{"formula": "BaGdO2F", "sg": "Imma", "case": "(101) surface", "xc": "r2SCAN", "E_surf [J/m²]": 0.81}
{"formula": "krautite MnHAsO4·H2O", "xc": "r2SCAN+U+rVV10", "modulus of elasticity in shear [GPa]": 21, "Young modulus [GPa]": 54}
{"formula": "Ba2ZrSe2S2", "sg": "I4/mmm, #139", "xc": "r2SCAN", "theoretical density [g/cm^3]": 4.75, "decomposition energy ΔEd (compound minus competing phases) [meV atom⁻¹]": -27, "cohesive energy [eV/atom]": 5.15}
{"formula": "RhPdAl2", "sg": "Pmma", "case": "(001) surface", "xc": "r2SCAN", "WF [eV]": 4.94}
{"formula": "CsHfZrTi4GaSi9Te2", "sg": "Pmm2, #25", "xc": "r2SCAN+rVV10", "modulus of elasticity in shear [GPa]": 75, "Young modulus [GPa]": 178}
{"formula": "MgSnP2", "sg": "I-42d", "case": "(100) surface", "xc": "r2SCAN+rVV10", "E_surf [J/m²]": 0.97}
{"formula": "Nb3S4", "sg": "P-1, #2", "case": "helium in an interstitial position", "xc": "r2SCAN+rVV10", "binding energy Eb of one inserted He atom [eV]": -0.93, "relaxation volume of one He interstitial [Å³]": 5.5, "change in total magnetization of the cell upon insertion of one He atom [μB]": 0.03}
{"formula": "GeSi2O6", "sg": "C2", "xc": "r2SCAN", "E_f [eV/atom]": -2.59}